Computed values

| Formula | Symmetry | Theory | Remark | Energy of mixing from PtS2 and PdS2 in the Pnnm structure [meV/atom] |
|---|---|---|---|---|
| PtPd3S8 | C2/m, no. 12 | PET-OMat-S (machine-learned potential) | doubtful: the cell and its end members may not have kept one structure | 5.585 |